With DFT (PBE), we obtain for strontium zirconium tin oxide (Sr2ZrSnO6) (space group Fm-3m) a volume of 14.2 Å³ per atom.
Calculations on HgNiAsBr (space group P3m1) with DFT (PBEsol) yield a volume of 22.4 Å³ per atom.
With PET-OMat-S (machine-learned potential), we obtain for tantalum tungsten molybdenum carbide (Ta2W3MoC6) (space group Cm) a volume of 10.8 Å³ per atom.
With DFT (PBEsol), we obtain for GaAl2As3 (space group Imm2) (at 6 GPa) a volume of 21.3 Å³ per atom.
Calculations on yttrium scandium indium nitride (YScInN3) (space group C2/m) with PET-MAD-S 1.6 (machine-learned potential) yield a volume of 12.9 Å³ per atom.
With DFT (PBEsol), we obtain for intermetallic MgMn6Sn6 (space group P6/mmm) (+1% (0001) biaxial strain) a volume of 17.1 Å³ per atom.
Calculations on ZrZn4P2As2 (space group P4/mmm) (-1% (001) biaxial strain) with DFT (PBEsol) yield a volume of 18.9 Å³ per atom.
Calculations on Ge2Sc2O5 (space group P-3m1) with rev-vdW-DF2 yield a volume of 13.1 Å³ per atom.